[r2SCAN on HSE06 geometries] 4H-SiC [P63mc], O on C's site, 4H polytype, charge +1, spin 1/2, on the hexagonal site of C, about Cs symmetry, nucleus: C with 4 Si at 1.85 to 1.88 Å, 1.85 Å from the atom with the most spin (remark: in a test radical the isotropic part was over 25% off the all-electron value): ¹³C Fermi contact term a = 5.18 MHz, ¹³C anisotropic hyperfine parameter b (A∥ = a + 2b) = 3.41 MHz